First-principles data

Cu2MnAl Heusler alloy [Fm-3m, No. 225]; SCAN; lattice constant a: 5.869 angstrom [lab value: a = 5.947 Å (Heusler (Cu2MnAl type), polycrystal, melt-spun ribbon, X-ray diffraction)]
vacancy-ordered double perovskite cesium tin(IV) iodide, geometry from r2SCAN plus rVV10 nonlocal correlation; evGW0; calculated minimum vertical gap between the valence and conduction bands: 1.74 eV